the reaction Mo((CH3)3CN)2(N(CH3)2)* → Mo((CH3)3CN)(N(CH3)2)* + (CH3)3CN* on Mo/Si-terminated tetragonal MoSi2(110) by r2SCAN+rVV10//rev-vdW-DF2 (remark: this method puts whole depositions too far uphill) → energy of reaction with all species adsorbed separately -0.99 eV
SiH2I2* → SiH2I* + I* on the Si-terminated tetragonal WSi2(112) surface with 4.0 N(CH3)2/nm² preadsorbed, supercell area of 1.24 nm² by RPBE//rev-vdW-DF2 (remark: not checked against measurements) → energy of reaction with all species adsorbed separately 0.18 eV
elementary reaction cyclo[C(CHCH3)CHCHCHCH]_ads → cyclo[C(CHCH2)CHCHCHCH]_ads + H_ads over Ni/Si-terminated NiSi(010) (axis setting b < a < c) by RPBE//rev-vdW-DF2 (remark: not checked against measurements) → energy of reaction with all species adsorbed separately 0.13 eV
surface dissociation step CCHCHC(ad) → 2 CHC(ad) on iridium(100) by r2SCAN+rVV10//rev-vdW-DF2 (remark: not checked against measurements) → energy of reaction with all species adsorbed separately -0.35 eV
the reaction O2* → 2 O* on Ru(0001) precovered with 3.1 Me-amd per nm², 1.59 nm² cell, Me-amd: N,N'-dimethylacetamidinate by r2SCAN+rVV10//rev-vdW-DF2 (remark: not checked against measurements) → energy of reaction with all species adsorbed separately -3.69 eV
reaction iPr-amd* → CH3CH(CH3)NCCH3* + CH3CH(CH3)N* on Al/Cu-terminated θ-CuAl2(101), iPr-amd: N,N'-diisopropylacetamidinate by r2SCAN+rVV10//rev-vdW-DF2 (remark: not checked against measurements) → energy of reaction with all species adsorbed separately -0.49 eV
surface reaction Al(CH3)2F_ads → Al(CH3)2_ads + F_ads on RuAl(110), Al/Ru termination by rev-vdW-DF2 (remark: this method puts whole depositions too far uphill) → energy of reaction with all species adsorbed separately 0.56 eV
Ni(CO)2* → Ni(CO)* + CO* on Al-terminated NiAl(100) by optB88-vdW//rev-vdW-DF2 (remark: this method puts whole depositions too far uphill) → energy of reaction with all species adsorbed separately -0.36 eV
dissociation of adsorbed Hf(NH3)F3 into adsorbed Hf(NH3)F2 and F on the Hf/N-terminated HfN(100) surface by optB88-vdW//rev-vdW-DF2 (remark: this method puts whole depositions too far uphill) → energy of reaction with all species adsorbed separately -0.01 eV
adsorbate-free GaAs(110), etch step (*As)2(*AsCl)GaCl → the surface without it + GaCl(g) (GaCl leaving; once the site has reacted with 1 Cl2), cell area 1.35 nm² by r2SCAN+rVV10 (remark: not checked against measurements; it's only for a move to another site) → ΔEr with products still adsorbed 1.57 eV
α-Al2O3(0001) bearing 15.3 bridging OH per nm² (hydroxylated), reaction O-H* + O-La(OH)2* → (O)2La(OH)* + H2O (condensation; following O-H* + LaCp3 → O-La(C5H5)2* + CpH and then O-La(C5H5)2* + H2O → O-La(C5H5)(OH)* + CpH and then O-La(C5H5)(OH)* + H2O → O-La(OH)2* + CpH; the grafted La is bonded to one O and two OH of the surface), cell area 1.37 nm² by RPBE//r2SCAN+rVV10 (remark: not checked against measurements) → E(separated products) − E(initial state) 1.14 eV, ΔE_rxn to the separated products at the best site found 1.02 eV, energy change to the adsorbed products, before desorption 0.55 eV, E_des of the gas-phase product 0.59 eV
the reaction Al(C2H5)2(Cp)* → Al(C2H5)2* + (Cp)* on Al/Cu-terminated η2-CuAl(001) (axes b < c < a) by rev-vdW-DF2 (remark: this method puts whole depositions too far uphill; an adsorbate's ring lies on the surface, and has nearly left its metal) → energy of reaction with all species adsorbed separately -0.36 eV
reaction Ti(N(CH3)2)4* → Ti(CH3NCH2)(N(CH3)2)3* + H* on Si/Ti-terminated C54-TiSi2(131) (axes a < b < c) by r2SCAN+rVV10//rev-vdW-DF2 (remark: this method puts whole depositions too far uphill) → energy of reaction with all species adsorbed separately -0.29 eV
the reaction Si(CH3)2(N(C(CH3)(NCH(CH3)2))(CH(CH3)2))* → iPr-amd* + Si(CH3)2* on Co(0001), iPr-amd: N,N'-diisopropylacetamidinate by optB88-vdW//rev-vdW-DF2 (remark: not checked against measurements) → energy of reaction with all species adsorbed separately -0.21 eV
OSG (SiCOH) with one methyl group per Si atom (modeled as Si22C22O33H66), reaction Si-CH3 + CH3OH → Si-OCH3 + CH4 of one molecule with one Si-CH3 bond, mean from a sample of 3 typical bonds by r2SCAN on r2SCAN+rVV10 geometries (remark: the same calculation in r2SCAN+rVV10 missed its lab check on reaction energies; the glass is a bond-switching model) → E_products − E_reactants (free molecule and empty glass as reactants, byproduct removed to the gas phase) -1.19 eV
Si(001)-2×1 topped by a layer of Ge and otherwise clean, reaction CH2* → CH* + H* (decomposition of an adsorbed fragment; the group's H moves to a surface Ge atom that is two bonds from its site) bridging the two atoms of one dimer (Ge and Ge), cell area 2.36 nm² by r2SCAN+rVV10 (remark: not checked against measurements) → total-energy change on reaction 1.23 eV, reaction energy (to the product, at the best site found) 1.08 eV
the reaction SiHI* → SiH* + I* on Co/Si-terminated CoSi2(110) by rev-vdW-DF2 (remark: not checked against measurements) → energy of reaction with all species adsorbed separately -0.66 eV
H-terminated Ge(110) (one H per surface Ge atom), etch step (*Ge)GeF3 → *GeF + GeF2(g) (GeF2 leaving; once the site has reacted with 2 HF), cell area 1.36 nm² by HSE06-D3(BJ)//r2SCAN+rVV10 with a ωB97M-V cluster correction (remark: r2SCAN+rVV10 missed its lab check on desorption; may include the relief of strain in an etched pit) → net energy change of the reaction ending in isolated products 0.11 eV
Langmuir–Hinshelwood step Ni(tmeda)Cl2* + Al(CH3)2* → Ni(tmeda)Cl* + Al(CH3)2Cl* on Al-terminated Ni2Al3(10-11), tmeda: tetramethylethylenediamine by optB88-vdW//rev-vdW-DF2 (remark: this method puts whole depositions too far uphill) → energy of reaction with all species adsorbed separately -0.58 eV
reaction Hf(CH3O)(MeCp)* → Hf(CH3O)* + (MeCp)* on Si-terminated HfSi(210) (axes b < c < a) by RPBE//rev-vdW-DF2 (remark: this method puts whole depositions too far uphill) → energy of reaction with all species adsorbed separately 1.69 eV
elementary step Si2H6* → SiH3SiH2* + H* on NiSi2(111) (Si termination) with PF3 pre-adsorbed at 1.7 per nm², supercell area of 1.15 nm² by optB88-vdW//rev-vdW-DF2 (remark: not checked against measurements; an adsorbed state may be short-lived) → energy of reaction with all species adsorbed separately -0.83 eV
reaction ZrCp2Cl2* + AlH2* → ZrCp2Cl* + AlH2Cl* on Al-terminated D023-ZrAl3(110) by RPBE//rev-vdW-DF2 (remark: this method puts whole depositions too far uphill) → energy of reaction with all species adsorbed separately -0.49 eV
dissociation of adsorbed SiHBr2 into adsorbed SiHBr and Br on W(110) by RPBE//rev-vdW-DF2 (remark: not checked against measurements) → energy of reaction with all species adsorbed separately -1.07 eV
H loss from cyclic CH2CH2CH2CH2CH2CH* to cyclic CH2CH2CH2CH2CHCH* and adsorbed H on Si-terminated Mo5Si3(110) by RPBE//rev-vdW-DF2 (remark: not checked against measurements) → energy of reaction with all species adsorbed separately -0.03 eV